DFT results

We ran r2SCAN+rVV10 with HSE06 band edges on orthorhombic Sr2Ta2O7(010)/cubic Ge(110) and found that its hole barrier from Sr2Ta2O7 into Ge is -4.23 eV and its electron barrier from Ge into Sr2Ta2O7 is -0.545 eV.
When cubic TbNiSb(100) on a cubic NaCl(100) substrate is calculated with r2SCAN+rVV10, the work per unit area to separate the interface into two free surfaces is 0.469 J m⁻², the closest atomic contact across the interface is 2.34 Å and the interface dipole Δ is 1.45 eV.
When tetragonal Ga2AsP(100) [zincblende (110)] on a tetragonal ZnGeP2(110) substrate is calculated with r2SCAN+rVV10, the work per unit area to separate the interface into two free surfaces is 2.06 J m⁻², the closest atomic contact across the interface is 2.32 Å and the interface dipole Δ is -0.148 eV.
When Fddd Sc2Se3(001) on C2/c Y2SiO5(20-1) is calculated with r2SCAN+rVV10 with HSE06 band edges, the hole barrier from Sc2Se3 into Y2SiO5 is 3.12 eV and the electron barrier from Y2SiO5 into Sc2Se3 is -2.19 eV.
We ran r2SCAN+rVV10 on Pm-3m CsPbCl3(100) on Fm-3m NaCl(100) and found that its work per unit area to separate the interface into two free surfaces is 0.345 J m⁻², its closest atomic contact across the interface is 2.96 Å and its interface dipole Δ is 0.0911 eV.
When Pnma SrIn2O4(001) on F-43m GaP(110) is calculated with r2SCAN+rVV10, the work per unit area to separate the interface into two free surfaces is 1.02 J m⁻², the closest atomic contact across the interface is 1.67 Å and the interface dipole Δ is -0.789 eV.
When cubic Ag(111) on a tetragonal TiAl(101) substrate is calculated with r2SCAN+rVV10, the work per unit area to separate the interface into two free surfaces is 2.83 J m⁻², the closest atomic contact across the interface is 2.78 Å and the Φ(Ag) − Φ(TiAl) is 0.208 eV.
We ran r2SCAN+rVV10 on cubic Cu(111) on an orthorhombic ThSe2(001) substrate and found that its closest atomic contact across the interface is 2.51 Å and its interface dipole Δ is 0.916 eV.
When cubic RhSi(110)/orthorhombic LaLuO3(001), lattice match 2 is calculated with r2SCAN+rVV10 with HSE06 band edges (remark: this method failed a lab check: a barrier's change between two metals on one substrate), the electron injection barrier is 2.92 eV and the hole injection barrier is 3.63 eV.
When Cu on In2AsP(110) is calculated with DFT-r2SCAN, the interface energy E_int is 0.969 J m⁻².
When the (13-2) surface plane of ditungsten trinitride (Cm) is calculated with DFT-r2SCAN, the specific surface energy is 2.61 J m⁻².
We ran HSE06+SOC on a GaSb/In0.875Ga0.125As heterostructure, coherently strained to (001)-oriented GaSb and found that its electron barrier from GaSb into In0.875Ga0.125As is -0.881 eV, its hole barrier from GaSb into In0.875Ga0.125As is 0.510 eV, its computed band gap Eg of GaSb is 0.589 eV and its computed band gap Eg of In0.875Ga0.125As is 0.218 eV.
We ran r2SCAN+rVV10 with HSE06 band edges on hexagonal LaSeF(10-10)/monoclinic Al2O3(100) and found that its hole barrier from LaSeF into Al2O3 is 2.23 eV and its electron barrier from Al2O3 into LaSeF is -1.96 eV.
When cubic ZrRu(100) on a cubic TiN(100) substrate is calculated with r2SCAN+rVV10, the work per unit area to separate the interface into two free surfaces is 2.94 J m⁻², the closest atomic contact across the interface is 2.14 Å and the Φ(ZrRu) − Φ(TiN) is 1.31 eV.
We ran r2SCAN+rVV10 with HSE06 band edges on cubic RbBr(110)/hexagonal MoTe2(0001) and found that its hole barrier from RbBr into MoTe2 is -1.66 eV and its electron barrier from MoTe2 into RbBr is 2.49 eV.
We ran r2SCAN+rVV10 on the 2D heterostructure CaFI/PtSSe and found that its interlayer binding energy is 11.3 meV Å⁻², its separation between the two sheets is 3.73 Å and its interface dipole Δ is -0.108 eV.